Computed values

Task: estimate the r²SCAN result for Au-on-Ga substitution at the As-core perfect 60° dislocation of gallium(III) arsenide (GaAs) (F-43m) (Burgers vector 1/2⟨110⟩, line along ⟨110⟩, glide plane (111), core structure: glide set, with a 5/7 ring and a single period, one defect per 16.0 Å of line).
Answer: d_min(Au–X) in bulk, X = any neighboring atom, charge state -1 2.49 Å, Löwdin atomic charge on Au in the bulk (q = -1) 0.67 e and Hirshfeld magnetic moment of Au in the bulk in charge state -1 0.20 μ_B